Simulation summary

Na3Sc3PuS8 (R-3m) | r2SCAN shifted to the HSE06 gap | long-wavelength refractive index 2.34 | optical dielectric constant 5.46 | index of refraction at 589 nm 2.58 | long-wavelength birefringence 0.282 | optical anisotropy Δn (589 nm) 0.493 | optical absorption edge at 1 μm⁻¹ (direct transitions only) 2.22 eV